Calculated properties

formula; symmetry; method; result
TiCrMn2; Fm-3m; r²SCAN; "closest Cr–Mn contact distance 2.63 Å; closest Ti–Mn contact distance 2.63 Å"
GeInLaSe4; P21; r2SCAN+rVV10; "closest Ge–Se contact distance 2.35 Å; closest La–Se contact distance 3.03 Å; closest In–Se contact distance 3.09 Å"